DFT results

Measurements on LiVO3 (C2/c) find a density of 3.005 g/cm³ (single crystal, Archimedes). Calculations on lithium metavanadate (R3c) with r2SCAN+rVV10 yield a volumetric mass density of 3.78 g/cm3 and an atomization energy per atom of 5.57 eV/atom.
Calculations on Ca2AcSbO6 (Pc) with r²SCAN yield a volumetric mass density of 6.22 g/cm3 and an atomization energy per atom of 5.64 eV/atom.